Simulation summary

Formula  Symmetry  Method  Carrier concentration n = p in the undoped material at 600 K [cm^-3]  Carrier concentration n = p in the undoped material at 900 K [cm^-3]
tetragonal AlGaAg2Te4  I-4, no. 82  r2SCAN with spin–orbit coupling  4.5e+14  4e+16